| compound | space group | system | functional | remark | result |
|---|---|---|---|---|---|
| Ba4Zr2TiNbO12 | I4/mmm | - | GGA-PBE | doubtful | DOS near EF (about ±0.4 eV) 0.182 states/eV per atom |
| B1 lead telluride(001) slab | - | 16.1 Å film | GGA-PBEsol | - | average nearest-neighbour interatomic distance 3.114 Å; film thickness measured between the outermost atomic centers 12.88 Å; minimum distance between any two atoms 3.050 Å |